DFT results

## ZnCu<sub>2</sub>GeTe<sub>4</sub> (I-42m), Ge-site vanadium, sublattice concentration 1/5
GGA-PBEsol results
remark: doubtful
substitution energy: 0.55 eV

## 2H-WS<sub>2</sub>, W-site Ir (Ir<sub>W</sub>), sublattice concentration 1/8
SevenNet-0+D3(BJ) (machine-learned potential) results
substitution energy: 2.04 eV

## VTi<sub>2</sub>Ta<sub>3</sub>C<sub>6</sub> (P-1), Ta-site Mo (Mo<sub>Ta</sub>) (site 2 of 2), sublattice concentration 1/6
GGA-PBEsol results
substitution energy: 1.32 eV

## WTaSSe<sub>3</sub> (P3m1), W-site Bi (Bi<sub>W</sub>) (next to 6 Se), sublattice concentration 1/6
MS-B86bl results
remark: doubtful: it includes the strain energy of another functional's geometry
substitution energy: 4.04 eV

## Au5Sn (R32), Bi substituting for Sn, 1 in 4
MACE-MPA-0 (machine-learned potential) results
substitution energy: 0.38 eV

## Al<sub>2</sub>Cu<sub>3</sub>CoTi<sub>2</sub> (Pm), Al-site Zn (Zn<sub>Al</sub>) (5-fold site), sublattice concentration 1/8
HSE results
substitution energy: 0.68 eV

## WAlO4 (C2/m), V substituting for W, 1 in 6
HSE results
substitution energy: -1.38 eV

## ScInGaN3 (Cc), Cd substituting for Sc, 1 in 6
HSE results
substitution energy: 6.42 eV

## MoLiS<sub>2</sub> (P-1), S-site Cl (Cl<sub>S</sub>) (site 3 of 4), sublattice concentration 1/24
PET-OMat-S (machine-learned potential) results
substitution energy: 0.35 eV

## WTa<sub>2</sub>HfSi<sub>2</sub> (Fmm2), Si-site Al (Al<sub>Si</sub>), sublattice concentration 1/12
GGA-PBEsol results
substitution energy: 1.27 eV

## Al<sub>2</sub>GaIn<sub>4</sub>P<sub>7</sub> (Imm2), P-site S (S<sub>P</sub>) (site 3 of 7), sublattice concentration 1/14
r2SCAN+D4 results
substitution energy: 0.38 eV

## ordered Mg<sub>0.25</sub>Cd<sub>0.5</sub>Zn<sub>0.25</sub>Te (P1), Mg-site In (In<sub>Mg</sub>), sublattice concentration 1/4
HSE results
substitution energy: 2.14 eV

## WMoS2Se2 (Pmm2), I substituting for S (next to 1 Mo and 2 W), 1 in 8
HSE results
remark: doubtful: it includes the strain energy of another functional's geometry
substitution energy: 2.46 eV

## Sn<sub>3</sub>TaS<sub>7</sub>Se (P3m1), Ta-site Nb (Nb<sub>Ta</sub>), sublattice concentration 1/4
optB88-vdW results
remark: doubtful: it includes the strain energy of another functional's geometry
substitution energy: 0.03 eV

## BeSrF<sub>4</sub> (P2<sub>1</sub>/c), Be-site Al (Al<sub>Be</sub>), sublattice concentration 1/8
GGA-PBEsol results
substitution energy: 2.72 eV

## InKGe<sub>2</sub>O<sub>6</sub> (C2/c), O-site P (P<sub>O</sub>) (site 2 of 3), sublattice concentration 1/24
MACE-MPA-0+D3(BJ) (machine-learned potential) results
substitution energy: 5.62 eV

## Sc<sub>4</sub>S<sub>3</sub> (Cmmm), S-site Br (Br<sub>S</sub>) (site 1 of 2), sublattice concentration 1/12
r²SCAN results
substitution energy: 2.25 eV

## NbVSb4 (Cm), W substituting for Nb, 1 in 6
TM results
remark: doubtful: it includes the strain energy of another functional's geometry
substitution energy: 1.46 eV

## AgZr<sub>2</sub>Se<sub>4</sub> (I4<sub>1</sub>/amd), Ag-site Li (Li<sub>Ag</sub>), sublattice concentration 1/4
GGA-PBEsol results
substitution energy: -1.89 eV

## Mg<sub>2</sub>GeO<sub>4</sub> (Fd-3m), Ge-site Bi (Bi<sub>Ge</sub>), sublattice concentration 1/8
MACE-MPA-0+D3(BJ) (machine-learned potential) results
substitution energy: 2.43 eV

## AgCd2GaS2Se2 (Cm), Bi substituting for Se (next to 3 Cd and 1 Ga), 1 in 8
GGA-PBEsol results
substitution energy: 2.15 eV

## Cd2GeAs4 (Pnma), Ta substituting for Cd, 1 in 8
LDA results
remark: doubtful: it includes the strain energy of another functional's geometry
substitution energy: 1.06 eV

## rock salt SnTe (Fm-3m), Sn-site Tl (Tl<sub>Sn</sub>), sublattice concentration 1/16
GGA-PBEsol results
remark: doubtful
substitution energy: 0.17 eV

## AlFeLa<sub>2</sub>O<sub>6</sub> (C2/m), Al-site Si (Si<sub>Al</sub>), sublattice concentration 1/4
r²SCAN results
remark: not the ground state
substitution energy: 1.16 eV

## SnSb<sub>2</sub>Te<sub>4</sub> (R-3m), Te-site S (S<sub>Te</sub>) (3-fold site), sublattice concentration 1/16
r2SCAN+rVV10 results
substitution energy: -0.07 eV

## TaLaN<sub>2</sub>O (Fmm2), N-site S (S<sub>N</sub>) (4-fold site), sublattice concentration 1/12
SOGGA results
remark: doubtful: it includes the strain energy of another functional's geometry
substitution energy: 0.95 eV

## Al<sub>2</sub>Ni<sub>2</sub>PtCoMn<sub>2</sub> (P-4m2), Mn-site Mo (Mo<sub>Mn</sub>), sublattice concentration 1/8
GGA-PBEsol results
substitution energy: 0.88 eV

## Bi<sub>2</sub>Cd (I4<sub>1</sub>22), Cd-site Ga (Ga<sub>Cd</sub>), sublattice concentration 1/8
SOGGA results
remark: doubtful: it includes the strain energy of another functional's geometry
substitution energy: 0.05 eV

## Ta5W4Mo (P4/mmm), Zr substituting for Ta (site 3 of 3), 1 in 20
MACE-MPA-0 (machine-learned potential) results
substitution energy: 0.77 eV

## Pd<sub>6</sub>HfCa (P4/mmm), Ca-site Na (Na<sub>Ca</sub>), sublattice concentration 1/4
GGA-PBEsol results
substitution energy: 2.18 eV

## Sc4As2SeS (P2/m), Br substituting for S, 1 in 4
r2SCAN+SOC results
remark: doubtful: it includes the strain energy of another functional's geometry
substitution energy: 1.79 eV

## Cu<sub>2</sub>K<sub>2</sub>GeS<sub>4</sub> (P2/c), Ge-site Al (Al<sub>Ge</sub>), sublattice concentration 1/4
GGA-PBEsol results
substitution energy: -1.40 eV